Simulation summary

trigonal HfNb6Mo5 (#156) by GGA-PBEsol → ω_log 18.2 meV, intrinsic London penetration depth 38 nm, ξ0 (clean limit) 378 nm, superconducting gap variation over the Fermi surface 31 %, twice the first moment of the Eliashberg function α²F(ω) 217 meV²
tetragonal ZrNbC2 (#129) by GGA-PBEsol → ω_log 28.1 meV, intrinsic London penetration depth 50 nm, ξ0 (clean limit) 46 nm, superconducting gap variation over the Fermi surface 66 %, twice the first moment of the Eliashberg function α²F(ω) 1329 meV²
orthorhombic ZrNb2C3 (#71) by GGA-PBEsol → ω_log 32.5 meV, intrinsic London penetration depth 41 nm, ξ0 (clean limit) 101 nm, superconducting gap variation over the Fermi surface 25 %, twice the first moment of the Eliashberg function α²F(ω) 1243 meV²
tetragonal ScNi2B2C (#139) by GGA-PBEsol → ω_log 23.4 meV, intrinsic London penetration depth 61 nm, ξ0 (clean limit) 19 nm, superconducting gap variation over the Fermi surface 75 %, twice the first moment of the Eliashberg function α²F(ω) 1223 meV²
hexagonal LiMg2Nb3B12 (#191), spin-orbit: if heavy by r²SCAN → ω_log 43.5 meV, r2SCAN London penetration depth λL in the clean limit, including any SOC correction 43 nm, ξ_clean (r²SCAN, incl. spin-orbit coupling correction, if any) 2408 nm, r2SCAN λ⟨ω²⟩ with spin-orbit correction where applied 1142 meV²
hexagonal La2Y (#194) by GGA-PBEsol → ω_log 7.6 meV, intrinsic London penetration depth 84 nm, ξ0 (clean limit) 15 nm, superconducting gap variation over the Fermi surface 34 %, twice the first moment of the Eliashberg function α²F(ω) 103 meV²
hexagonal Mo3GeB4 (#187), spin-orbit: if heavy by r²SCAN → ω_log 20.3 meV, r2SCAN London penetration depth λL in the clean limit, including any SOC correction 48 nm, ξ_clean (r²SCAN, incl. spin-orbit coupling correction, if any) 66 nm, relative spread of the superconducting gap over the Fermi surface (r2SCAN, with any SOC correction) 63 %, r2SCAN λ⟨ω²⟩ with spin-orbit correction where applied 632 meV²
rhombohedral SnSbSe3 (#160) by GGA-PBEsol → ω_log 8.3 meV, intrinsic London penetration depth 74 nm, ξ0 (clean limit) 50 nm, superconducting gap variation over the Fermi surface 23 %, twice the first moment of the Eliashberg function α²F(ω) 114 meV²
orthorhombic V3N (#20), spin-orbit: if heavy by r²SCAN → ω_log 25.9 meV, r2SCAN London penetration depth λL in the clean limit, including any SOC correction 79 nm, ξ_clean (r²SCAN, incl. spin-orbit coupling correction, if any) 176 nm, relative spread of the superconducting gap over the Fermi surface (r2SCAN, with any SOC correction) 41 %, r2SCAN λ⟨ω²⟩ with spin-orbit correction where applied 516 meV²
AgGa3 (Pmm2), spin-orbit: if heavy by r²SCAN → ω_log 8.0 meV, r2SCAN London penetration depth λL in the clean limit, including any SOC correction 33 nm, ξ_clean (r²SCAN, incl. spin-orbit coupling correction, if any) 203 nm, relative spread of the superconducting gap over the Fermi surface (r2SCAN, with any SOC correction) 41 %, r2SCAN λ⟨ω²⟩ with spin-orbit correction where applied 105 meV²
hexagonal V4BP3 (#194), spin-orbit: if heavy by r²SCAN → ω_log 31.7 meV, r2SCAN λ⟨ω²⟩ with spin-orbit correction where applied 426 meV²
Zr7TaN8 (Fm-3m) by GGA-PBEsol → ω_log 26.8 meV, intrinsic London penetration depth 33 nm, ξ0 (clean limit) 62 nm, superconducting gap variation over the Fermi surface 42 %, twice the first moment of the Eliashberg function α²F(ω) 1145 meV²
rhombohedral Ti2V3C5 (#166) by GGA-PBEsol → ω_log 32.5 meV, intrinsic London penetration depth 65 nm, ξ0 (clean limit) 24 nm, superconducting gap variation over the Fermi surface 71 %, twice the first moment of the Eliashberg function α²F(ω) 1408 meV²
monoclinic CuRhSe4 (#14), spin-orbit: if heavy by r²SCAN → ω_log 15.8 meV, r2SCAN London penetration depth λL in the clean limit, including any SOC correction 112 nm, ξ_clean (r²SCAN, incl. spin-orbit coupling correction, if any) 1470 nm, r2SCAN λ⟨ω²⟩ with spin-orbit correction where applied 138 meV²
HfTi3N4 (Pm-3m) by GGA-PBEsol → ω_log 30.3 meV, intrinsic London penetration depth 34 nm, ξ0 (clean limit) 53 nm, superconducting gap variation over the Fermi surface 38 %, twice the first moment of the Eliashberg function α²F(ω) 1122 meV²
tetragonal Hf5Si3 (#140) by GGA-PBEsol → ω_log 13.4 meV, intrinsic London penetration depth 101 nm, ξ0 (clean limit) 93 nm, superconducting gap variation over the Fermi surface 46 %, twice the first moment of the Eliashberg function α²F(ω) 202 meV²